When Ni3Zn4Cd2Mg12O21 in Cm is calculated with r2SCAN+U, the modulus of rigidity (G) is 101 GPa and the elastic modulus is 254 GPa.

We ran DFT-r2SCAN on Pd5FeSi3 in Amm2 and found that its modulus of rigidity (G) is 51 GPa and its elastic modulus is 140 GPa.